Computed values

According to PBEsol, MgTl₂SiS₄ (space group I4̄2m, #121) has a single-crystal elastic constant C13 of 18.54 GPa, a single-crystal elastic constant C33 of 101.4 GPa, a single-crystal elastic constant C44 of 4.30 GPa and a Poisson's ratio from the Hill-averaged bulk and shear moduli of 0.363.
According to HSE06+D3(BJ), ZrSn3S8 (space group R-3m) has a single-crystal elastic constant C13 of 14.75 GPa, a single-crystal elastic constant C33 of 42.19 GPa, a single-crystal elastic constant C44 of 11.67 GPa and a Poisson's ratio from the Hill-averaged bulk and shear moduli of 0.252.
According to HSE06, AgCu₂W (space group P4/mmm, #123) has a single-crystal elastic constant C13 of 110.4 GPa, a single-crystal elastic constant C33 of 191.8 GPa, a single-crystal elastic constant C44 of 72.71 GPa, a Poisson's ratio from the Hill-averaged bulk and shear moduli of 0.349, an isotropic aggregate V_P of 4.299 km/s and a polycrystalline transverse sound velocity of 2.071 km/s.
According to PBEsol, BaCoPtP2 (space group I-4m2) has a single-crystal elastic constant C13 of 63.99 GPa, a single-crystal elastic constant C33 of 120.7 GPa, a single-crystal elastic constant C44 of 43.60 GPa, a largest local spin magnetic moment μ_spin of 0.760 μB, a Poisson's ratio from the Hill-averaged bulk and shear moduli of 0.285 and an isotropic aggregate V_P of 4.257 km/s.
According to PBEsol, ScCuSe₂ (space group P4/mmm, #123) has a single-crystal elastic constant C13 of 60.32 GPa, a single-crystal elastic constant C33 of 163.2 GPa, a single-crystal elastic constant C44 of 17.56 GPa, an isotropically averaged Drude plasma energy of 3.627 eV, a Drude plasma frequency for light polarized in the basal plane of 3.734 eV and a c-axis unscreened plasma energy of 3.403 eV.
At the PBEsol level, Al₄Ga₃As₇ (space group I4̄m2, #119) shows a single-crystal elastic constant C13 of 52.21 GPa, a single-crystal elastic constant C33 of 108.3 GPa, a single-crystal elastic constant C44 of 52.52 GPa, a Poisson's ratio from the Hill-averaged bulk and shear moduli of 0.258, a Vickers hardness (empirical model) of 6.191 GPa and an isotropic aggregate V_P of 5.354 km/s.
At the PBEsol level, AgCu₂Ru₃ (space group P3m1, #156) shows a single-crystal elastic constant C13 of 119.4 GPa, a single-crystal elastic constant C33 of 346.7 GPa, a single-crystal elastic constant C44 of 67.93 GPa, a largest local spin magnetic moment μ_spin of 0.194 μB, an isotropically averaged Drude plasma energy of 5.598 eV and a Drude plasma frequency for light polarized in the basal plane of 6.283 eV.
At the LDA level, CaIn2Te4 (space group I4/m) shows a single-crystal elastic constant C13 of 8.21 GPa, a single-crystal elastic constant C33 of 53.30 GPa, a single-crystal elastic constant C44 of 7.84 GPa, a Poisson's ratio from the Hill-averaged bulk and shear moduli of 0.265, an isotropic aggregate V_P of 2.554 km/s and a polycrystalline transverse sound velocity of 1.444 km/s.
According to PBEsol, Ca3SeC3 (space group P-6m2) has a single-crystal elastic constant C13 of 21.61 GPa, a single-crystal elastic constant C33 of 132.0 GPa, a single-crystal elastic constant C44 of 27.39 GPa, a Poisson's ratio from the Hill-averaged bulk and shear moduli of 0.290, an isotropic aggregate V_P of 5.896 km/s and a polycrystalline transverse sound velocity of 3.204 km/s.
At the PBEsol level, FeEuGe₃ (space group I4mm, #107) shows a single-crystal elastic constant C13 of 69.26 GPa, a single-crystal elastic constant C33 of 155.7 GPa, a single-crystal elastic constant C44 of 42.28 GPa, a largest local spin magnetic moment μ_spin of 6.625 μB, a Poisson's ratio from the Hill-averaged bulk and shear moduli of 0.296 and an isotropic aggregate V_P of 4.474 km/s.
According to PBEsol, Sn₂HgZnO₆ (space group R3, #146) has a single-crystal elastic constant C13 of 113.7 GPa, a single-crystal elastic constant C33 of 220.9 GPa, a single-crystal elastic constant C44 of 68.43 GPa, a Poisson's ratio from the Hill-averaged bulk and shear moduli of 0.313, an isotropic aggregate V_P of 5.689 km/s and a polycrystalline transverse sound velocity of 2.966 km/s.
At the PBEsol level, In₂YNaI₆ (space group R3, #146) shows a single-crystal elastic constant C13 of 11.09 GPa, a single-crystal elastic constant C33 of 14.10 GPa, a single-crystal elastic constant C44 of 5.26 GPa, a Poisson's ratio from the Hill-averaged bulk and shear moduli of 0.383, an isotropic aggregate V_P of 2.053 km/s and a polycrystalline transverse sound velocity of 0.894 km/s.
According to rVV10, MgSrAsI (space group R3̄m, #166) has a single-crystal elastic constant C13 of 13.38 GPa, a single-crystal elastic constant C33 of 38.23 GPa, a single-crystal elastic constant C44 of 10.48 GPa and a Poisson's ratio from the Hill-averaged bulk and shear moduli of 0.263.
According to PBEsol, Sc2HfVO (space group P4/mmm) (remark: not the ground state) has a single-crystal elastic constant C13 of 85.28 GPa, a single-crystal elastic constant C33 of 198.1 GPa, a single-crystal elastic constant C44 of 87.08 GPa, a largest local spin magnetic moment μ_spin of 1.272 μB, a Poisson's ratio from the Hill-averaged bulk and shear moduli of 0.266 and an isotropic aggregate V_P of 5.562 km/s.
According to PBEsol, Ca₃Na₃P₂Sb (space group P6̄2m, #189) has a single-crystal elastic constant C13 of 21.62 GPa, a single-crystal elastic constant C33 of 88.09 GPa, a single-crystal elastic constant C44 of 30.72 GPa, a Poisson's ratio from the Hill-averaged bulk and shear moduli of 0.210, an isotropic aggregate V_P of 5.279 km/s and a polycrystalline transverse sound velocity of 3.197 km/s.
At the PBEsol level, TaTiC (space group R3m, #160) shows a single-crystal elastic constant C13 of 119.2 GPa, a single-crystal elastic constant C33 of 311.8 GPa, a single-crystal elastic constant C44 of 15.95 GPa, an isotropically averaged Drude plasma energy of 4.592 eV, a Drude plasma frequency for light polarized in the basal plane of 4.315 eV and a c-axis unscreened plasma energy of 5.102 eV.
At the PBEsol level, Al₂GaP₂Sb (space group I4̄m2, #119) shows a single-crystal elastic constant C13 of 53.76 GPa, a single-crystal elastic constant C33 of 110.5 GPa, a single-crystal elastic constant C44 of 48.55 GPa, a Poisson's ratio from the Hill-averaged bulk and shear moduli of 0.269, a Vickers hardness (empirical model) of 5.987 GPa and an isotropic aggregate V_P of 5.814 km/s.
At the SOGGA level, SnPAsO₆ (space group P312, #149) shows a single-crystal elastic constant C13 of 71.92 GPa, a single-crystal elastic constant C33 of 173.6 GPa, a single-crystal elastic constant C44 of 41.55 GPa, a Poisson's ratio from the Hill-averaged bulk and shear moduli of 0.304, an isotropic aggregate V_P of 6.637 km/s and a polycrystalline transverse sound velocity of 3.521 km/s.
According to PBEsol, Cu₃TlS₂ (space group P3̄m1, #164) has a single-crystal elastic constant C13 of 19.91 GPa, a single-crystal elastic constant C33 of 17.89 GPa, a single-crystal elastic constant C44 of 20.13 GPa, a Poisson's ratio from the Hill-averaged bulk and shear moduli of 0.279, an isotropic aggregate V_P of 2.574 km/s and a polycrystalline transverse sound velocity of 1.425 km/s.
At the PBEsol level, TiPbTeO₆ (space group P312, #149) shows a single-crystal elastic constant C13 of 58.57 GPa, a single-crystal elastic constant C33 of 105.1 GPa, a single-crystal elastic constant C44 of 39.47 GPa, a Poisson's ratio from the Hill-averaged bulk and shear moduli of 0.314, an isotropic aggregate V_P of 5.012 km/s and a polycrystalline transverse sound velocity of 2.610 km/s.
According to PBEsol+D3(BJ), Mg5SeTe4 (space group I-4m2) has a single-crystal elastic constant C13 of 37.34 GPa, a single-crystal elastic constant C33 of 47.77 GPa, a single-crystal elastic constant C44 of 17.26 GPa, a Poisson's ratio from the Hill-averaged bulk and shear moduli of 0.369, an isotropic aggregate V_P of 3.923 km/s and a polycrystalline transverse sound velocity of 1.790 km/s.
According to PBEsol, Cs2AgBr (space group R3m) has a single-crystal elastic constant C13 of 6.96 GPa, a single-crystal elastic constant C33 of 17.06 GPa, a single-crystal elastic constant C44 of 6.42 GPa, a Poisson's ratio from the Hill-averaged bulk and shear moduli of 0.324, an isotropic aggregate V_P of 1.893 km/s and a polycrystalline transverse sound velocity of 0.967 km/s.
According to HSE06, NiRh₂TiB (space group P4/mmm, #123) has a single-crystal elastic constant C13 of 114.5 GPa, a single-crystal elastic constant C33 of 374.6 GPa, a single-crystal elastic constant C44 of 52.27 GPa, a largest local spin magnetic moment μ_spin of 0.896 μB, a Poisson's ratio from the Hill-averaged bulk and shear moduli of 0.329 and an isotropic aggregate V_P of 5.978 km/s.
At the HSE06 level, Li4AgCl5 (space group R-3m) shows a single-crystal elastic constant C13 of 21.41 GPa, a single-crystal elastic constant C33 of 67.27 GPa, a single-crystal elastic constant C44 of 12.85 GPa, a Poisson's ratio from the Hill-averaged bulk and shear moduli of 0.299, an isotropic aggregate V_P of 4.352 km/s and a polycrystalline transverse sound velocity of 2.329 km/s.
At the r²SCAN level, InZn₃Eu (space group I4mm, #107) shows a single-crystal elastic constant C13 of 49.82 GPa, a single-crystal elastic constant C33 of 76.45 GPa, a single-crystal elastic constant C44 of 17.16 GPa, a largest local spin magnetic moment μ_spin of 6.885 μB, a Poisson's ratio from the Hill-averaged bulk and shear moduli of 0.346 and an isotropic aggregate V_P of 3.394 km/s.
At the PBEsol level, B5N4P (space group I-4) shows a single-crystal elastic constant C13 of 154.2 GPa, a single-crystal elastic constant C33 of 624.7 GPa, a single-crystal elastic constant C44 of 341.3 GPa, a Poisson's ratio from the Hill-averaged bulk and shear moduli of 0.140, a Vickers hardness (empirical model) of 44.24 GPa and an isotropic aggregate V_P of 14.40 km/s.
At the PBEsol level, MoNbCN (space group R3m, #160) shows a single-crystal elastic constant C13 of 201.8 GPa, a single-crystal elastic constant C33 of 420.2 GPa, a single-crystal elastic constant C44 of 52.64 GPa, a Poisson's ratio from the Hill-averaged bulk and shear moduli of 0.369, an isotropic aggregate V_P of 7.040 km/s and a polycrystalline transverse sound velocity of 3.206 km/s.
At the PBEsol level, In3Al5P6As2 (space group R3m) shows a single-crystal elastic constant C13 of 41.53 GPa, a single-crystal elastic constant C33 of 144.8 GPa, a single-crystal elastic constant C44 of 33.01 GPa, a Poisson's ratio from the Hill-averaged bulk and shear moduli of 0.283, a Vickers hardness (empirical model) of 5.729 GPa and an isotropic aggregate V_P of 5.816 km/s.
At the HSE06 level, RuNb₂ (space group I4/mmm, #139) shows a single-crystal elastic constant C13 of 155.1 GPa, a single-crystal elastic constant C33 of 372.7 GPa, a single-crystal elastic constant C44 of 74.37 GPa, a Poisson's ratio from the Hill-averaged bulk and shear moduli of 0.364, an isotropic aggregate V_P of 5.866 km/s and a polycrystalline transverse sound velocity of 2.711 km/s.
At the PBEsol level, KIF6 (space group R-3) shows a single-crystal elastic constant C13 of 5.25 GPa, a single-crystal elastic constant C33 of 22.50 GPa, a single-crystal elastic constant C44 of 5.34 GPa and a Poisson's ratio from the Hill-averaged bulk and shear moduli of 0.297.
At the PBEsol level, LaAuZn2 (space group R3m) shows a single-crystal elastic constant C13 of 61.63 GPa, a single-crystal elastic constant C33 of 83.01 GPa, a single-crystal elastic constant C44 of 17.75 GPa, an isotropically averaged Drude plasma energy of 4.494 eV, a Drude plasma frequency for light polarized in the basal plane of 5.128 eV and a c-axis unscreened plasma energy of 2.828 eV.
According to HISS, SnScIO₆ (space group P312, #149) has a single-crystal elastic constant C13 of 57.04 GPa, a single-crystal elastic constant C33 of 103.7 GPa, a single-crystal elastic constant C44 of 30.57 GPa, a Poisson's ratio from the Hill-averaged bulk and shear moduli of 0.374, an isotropic aggregate V_P of 5.196 km/s and a polycrystalline transverse sound velocity of 2.330 km/s.